Calculated properties

crystal; system; theory; remark; initial-state Ga 1s binding-energy shift (relative to its element's mean in the defect-free film) [eV]; initial-state Ga 1s binding-energy shift (relative to the same atom without the defect) [eV]
amorphous InGaZnO4 of low density (5.53 g/cm³); "Ga atom (bonded to 4 O; 3.77 Å from the defect) at interstitial H (charge +1; as a hydroxyl; nearest metals In at 2.5 Å, Zn at 2.6 Å, Zn at 2.8 Å, Ga at 2.9 Å and Zn at 3.2 Å)"; DFT-r2SCAN; "not checked against measurements; a learned potential made the glass; without the cell's charged background, about 0.2 eV higher per unit of positive charge; with the core hole its sign may differ"; 0.08; 0.04